crystal & system & method & remark & ¹⁷O QCC (C_Q) [MHz] & asymmetry η$_Q$ of the quadrupole coupling tensor \\
\hline
low-density a-InGaZnO$_4$ (ρ = 5.53 g/cm³) & O atom (bonded to 1 In and 2 Ga at 1.87 to 2.20 Å), defect-free, quenched sample 6 & DFT (r2SCAN) & such values missed their lab check; a learned potential made the glass & 6.07 & 0.51 \\